Simulation summary

1. monoclinic CdCe₂Rb₂Se₆ (space group C2/m): r²SCAN+rVV10 formation energy -1.54 eV/atom
2. orthorhombic InAgRb₂As₂ (space group Ibam): r²SCAN+rVV10 formation energy -0.47 eV/atom